| Formula | Space group | System | Functional | Remark | Result |
|---|---|---|---|---|---|
| BN (boron nitride) | F-43m | point defect B_N, net spin moment: 0 μB for charge +2, 1 μB for charge +1 | HSE06 | the spin is unsure; such energies were too low in their lab check | E_em for electron capture at q = +2 (vertical, if radiative) 4.50 eV; vertical hole photoionization energy of the defect in charge state +2 1.29 eV |
| extra Sc atom in OSG (SiCOH) with a methyl group on every Si | - | mean over the most stable site of each cell | r2SCAN | not checked against measurements; the glass is a bond-switching model | charge-state transition level (2+/+) referenced to the VBM 1.62 eV; charge-state transition level (+/0) referenced to the VBM 4.63 eV |
| GaAs | F-43m | Te on As's site at the As core of the Frank partial of vacancy type, Burgers vector 1/3⟨111⟩, line along ⟨110⟩, fault plane (111), lowest core structure found, one defect per 16.0 Å of line | r2SCAN | this method missed its lab check in Si; includes the potential of a charged line, which depends on the cell | dislocation binding energy of the defect with charge +1, positive if attractive 0.62 eV |
| Si3N4 | - | recoiling N atom, β-Si3N4 structure, on a threefold axis, bonded to 3 Si, 182-atom cell at 0 K, kicked about 3° off [10-10], 6° from pointing at a bonded neighbour, on a line that passes 0.2 Å from the Si atom 1.7 Å ahead, one trajectory after a recoil of 46.9 eV | HSE06 on r2SCAN geometries | not checked against measurements | stored energy of the relaxed damage 8.45 eV |
| w-aluminum nitride | - | Zn_Al–Y_Al complex, q = +1, S = 1, approximate C1 symmetry | DD-PBE0 on HSE06 geometries | - | net spin magnetization summed over all Al sites 0.00 electrons; net spin magnetization summed over all N sites 1.89 electrons; net spin magnetization summed over all Y sites 0.04 electrons; net spin magnetization summed over all Zn sites 0.07 electrons |
| IrF6 + PH3 → Ir(PH2)F5 + HF (gas-phase protonolysis) | - | - | transition-state theory with Eckart tunneling on ωB97M-V//ωB97X-D3(BJ) | this method missed its lab check on rates; needs a change of spin, so may be far slower; a path in another spin may be far faster; strong spin-orbit coupling is left out | log10 of the reaction efficiency per collision at 100 °C in the high-pressure limit, quartet path -3.0; log10 of the reaction efficiency per collision at 200 °C in the high-pressure limit, quartet path -2.6; log10 of the reaction efficiency per collision at 300 °C in the high-pressure limit, quartet path -2.4; log10 of the reaction efficiency per collision at 400 °C in the high-pressure limit, quartet path -2.2 |
| hydroxylated m-HfO2(001) surface at a bridging OH coverage of 7.6 nm⁻² | - | band of the O-H stretch of hydrogen-bonded OH bonded to two Hf (the higher in wavenumber of 2 such; one mode per cell) at the reacting site before the step O-H* + O-HfCl3* → (O)2HfCl2* + HCl (earlier: HfCl4 binds at O-H and loses Cl as HCl; one surface proton had also moved), 1.1 nm² supercell | PBEsol | such values missed their lab check in r2SCAN+rVV10 | harmonic normal-mode frequency 3394 1/cm |
| IrO2 (iridium oxide) | P42/mnm | point defect Li_Ir, chemical-potential range limited by precipitation of the pure elements or by vacancies forming spontaneously, without other compounds as competing phases | r2SCAN | not checked against measurements | solution energy of Li under Ir-rich conditions, relative to bulk Li -1.13 eV; solution energy of Li under O-rich conditions, relative to bulk Li -3.99 eV |
| Ag (silver) | Fm-3m | Sn replacing Ag at the coherent twin interface with (111) twin plane, ΔE = E(site) − E(bulk site) | r2SCAN (VASP) | not checked against measurements | site energy at 0.0 Å from the fault center (hexagonal stacking) -0.025 eV; relative energy of the site with local cubic stacking at a distance of 2.4 Å from the middle of the fault -0.009 eV; relative energy of the site with local cubic stacking at a distance of 4.8 Å from the middle of the fault 0.000 eV |
| reaction Sc(MeCp)3(g) + SiH3N(CH3)2(g) → ScSi(s) + 3 cyclo[C(CH2)CHCHCHCH](g) + CH3NCH2(g) + 7/2 H2(g) | - | - | r2SCAN+rVV10//rev-vdW-DF2 | this method missed its lab check, putting depositions too far uphill | ΔE_elec of reaction 7.75 eV; Δ_rG at 200 °C, p_i = 1 bar for every gas 3.44 eV; Δ_rG at 300 °C, p_i = 1 bar for every gas 2.69 eV; Δ_rG at 400 °C, p_i = 1 bar for every gas 1.95 eV |
| hydroxylated monoclinic ZrO2(-111), with 4.5 bridging OH per nm² | - | N atom (bonded to 2 C and Zr, and to Zr of the surface; one of 2 alike) of intact adsorbed Zr(NEtMe)4, coverage 0.75 per nm² | r2SCAN on r2SCAN+rVV10 geometries | a bond of the surface opens | net Bader charge of the nitrogen atom in the ground state -1.23 e; Bader atomic charge q(N) in the core-hole final state, hole charge counted -1.18 e; increase in the adsorbate's Bader electron population with the core hole (an overestimate of the charge transfer) 0.20; range (max − min) of N 1s shifts over like atoms in the initial-state approximation 0.05 eV |
| gas-phase dissociative electron attachment e⁻ + HfCp(NH2)2 → HfCp(NH2)⁻ + NH2 | - | - | CCSD(T)//ωB97X-D3(BJ) | not checked against measurements | minimum energy thermochemically required for the reaction at 0 K 3.96 eV |
| a single In adatom on Al(100) | - | - | PBEsol | the same calculation in r2SCAN+rVV10 missed its lab check on metal adatoms | adatom adsorption energy E_ads (gas-phase atom as zero, negative if bound) -2.766 eV |
| vertical heterostructure of one WS2 monolayer on one polar α-In2Se3-type Al2Se3 monolayer | - | √3×√3 polar layer rotated 30° and strained to the 2×2 WS2 lattice, with its polarization and tetrahedrally coordinated side toward the overlayer | rev-vdW-DF2 | not checked against measurements; sensitive to the choice of valence shells | interlayer cohesive energy 16.31 meV/Å²; vdW gap d_vdW (atomic plane to atomic plane) 3.420 Å |
| amorphous indium gallium oxide with an atomic In:Ga ratio of 2:1 | - | O atom (bonded to 1 In and 2 Ga at 1.88 to 2.14 Å), no defects, quench #4 | r2SCAN | such values missed their lab check; a learned potential made the glass | ¹⁷O quadrupole coupling C_Q (eQV_zz/h) 3.72 MHz; asymmetry parameter η of the electric field gradient tensor 0.56 |
| amorphous indium zinc oxide with an atomic In:Zn ratio of 1:3 | - | O atom (neighbours Zn at 1.96 Å (which has 4 O), Zn at 2.01 Å (4 O), Zn at 2.03 Å (4 O), In at 2.14 Å (5 O)), melt-quench model no. 7, without defects, 1 eV smearing, energy calibration from the experimental ZnO peak position | r2SCAN with a full core hole | not checked against measurements; a learned potential made the glass | X-ray absorption cross-section σ at O K-edge peak 1 of 3 1.24 Mb; O K-edge absorption cross section at the 2nd of 3 peaks 0.95 Mb; O K-edge XANES intensity at the top of peak 3 of 3 (as a cross section) 0.48 Mb |
| carbon-doped oxide (SiCOH) with one CH3 per Si (amorphous Si22C22O33H66 model) | - | reaction Si-CH3 + H2S → Si-SH + CH4 of one molecule with one Si-CH3 bond, representative 1.84 Å Si–C bond, attacked Si with O at 1.63, 1.63, 1.63 Å and C at 1.84 Å, leaving C bonded to 3 H and 1 Si, angles to the bond 111°, 111°, 111° | r2SCAN on r2SCAN+rVV10 geometries | not checked against measurements; the glass is a bond-switching model | energy of the pre-reaction complex relative to the gas-phase molecule and the bare glass 0.21 eV |
| CuAl2 (copper dialuminide) | I4/mcm | Ir randomly substituted for Cu, 9% of Cu sites, equivalent to 2.9 per 100 total lattice sites | PBEsol | - | closest Ir···Ir contact 2.68 Å; minimum Ir–Cu nearest-neighbor distance 2.46 Å; minimum Ir–Al nearest-neighbor distance 2.51 Å; closest Cu···Cu contact 2.31 Å; minimum Cu–Al nearest-neighbor distance 2.51 Å; closest Al···Al contact 2.69 Å |
| Sn on Zn's site near the interface of amorphous Al2O3 on amorphous InGaZn4O7 | - | 3.7 Å into the amorphous InGaZn4O7 from interface 2, at a site bonded to 5 O, Fermi level at the VBM of amorphous InGaZn4O7, against grey Sn and hcp Zn | r2SCAN | one site in one model; not checked against measurements | E_f (q = +2) -2.49 eV |
| fcc Ir Σ3(112)[1-10] symmetrical tilt grain boundary with Ge solute | - | best interstitial site found, one segregated atom per 0.72 nm² of boundary plane | r2SCAN | this method missed its lab check | energy of the segregated solute minus that of the solute on a substitutional site in bulk Ir 1.35 eV |
| bare GaN(10-10) | - | Cl atom (in CH3AlCl; bonded to Al, and to Ga of the surface) of reacted AlMe2Cl (split into CH3AlCl (on Ga and N) and CH3 (on Ga)), coverage 1.01 per nm² | r2SCAN ΔSCF on r2SCAN+rVV10 geometries | not checked against measurements; other products may be lower | Cl 2p3/2 core-level shift vs. gas-phase dimethylaluminum chloride (Cl bonded to Al) -0.88 eV; initial-state part of the Cl 2p3/2 shift (relative to Cl bonded to Al in gaseous AlMe2Cl) 1.05 eV; final-state (screening) part of the Cl 2p3/2 shift (relative to Cl bonded to Al in gaseous AlMe2Cl) -1.93 eV |
| Ru(dmbd)(CO)3 adsorbed on Ru(10-15) | - | dmbd: 2,3-dimethylbutadiene | rev-vdW-DF2 | - | ΔE_ZPE,ads -0.09 eV; q_Bader(ads) -1.15 e; change in work function due to adsorption of one adsorbate per 1.69 nm² -0.32 eV |
| surface reaction CCHCH2O* + O* ⟶ CCHCHO* + OH* on the Pt(111) slab | - | - | harmonic transition-state theory on optB88-vdW//rev-vdW-DF2 | the same calculation in rev-vdW-DF2 missed its lab check on barriers | log10(k_f/s⁻¹) at 200 °C, per site at unit coverages 2.0; log10(k_f/s⁻¹) at 300 °C, per site at unit coverages 3.9; log10(k_f/s⁻¹) at 400 °C, per site at unit coverages 5.3; log10 of the reverse reaction rate per site in s⁻¹ at unit coverages and 300 °C -1.7 |
| Si(100)-(2×1):H,OH (one of each per dimer, OH at the same end of every dimer in a row) | - | band of the symmetric Mo-O stretch of O bonded to Mo (one mode per cell) at the reacting site before the step O-H* + O-MoO2Cl* → (O)2MoO2* + HCl (earlier: MoO2Cl2 binds at O-H and loses Cl as HCl), 1.2 nm² supercell | rev-vdW-DF2 | - | average length of the stretching bonds 1.703 Å |